Computed values

BaSr$_{5}$S$_{2}$Te$_{2}$Se$_{2}$ (space group Pm) by rev-vdW-DF2 (remark: doubtful: it includes the strain energy of another functional's geometry) -> mixing energy relative to Ba$_{3}$STeSe and Sr$_{3}$STeSe in the P2/m structure 10.61 meV atom⁻¹